Calculated properties

According to ωB97M-V/SMD//B3LYP-D4, aqueous-phase scission of the tungsten–oxygen bond in WO2(OH)-OWO2OH (a molecular model for WO3) by the OH⁻ ion (1 M etchant, +2 explicit H2O, hydrolytic cleavage) (remark: this method missed its lab check; the change with temperature is unreliable; the metal has fewer neighbors than in many solids, so may react far more easily than its film; the metal may hold too few waters; ωB97M-V's barriers on metals are below measured ones; forms with a further bridge, which can be much lower, were left out) has a Gibbs free energy barrier at 80 °C (largest rise from the reactants or any preceding minimum) of 12.3 kJ mol⁻¹ and a lg(k/s⁻¹) per bond from Eyring theory at 80 °C and c(etchant) = 1 mol/L of 11.0.

At the ωB97M-V/SMD//B3LYP-D4 level, the aqueous cleavage of the Si-Si bond of SiH-Si at a corner of a ten-atom cage cut from silicon and capped with H, as on a (111) face (a cluster model of silicon) by F⁻ (3 added explicit waters, c(etchant) = 1 mol/L, along the associative path) (remark: this method missed its lab check; the change with temperature is unreliable) shows a Gibbs free energy barrier at 80 °C (largest rise from the reactants or any preceding minimum) of 114.5 kJ mol⁻¹ and a lg(k/s⁻¹) per bond from Eyring theory at 80 °C and c(etchant) = 1 mol/L of -4.1.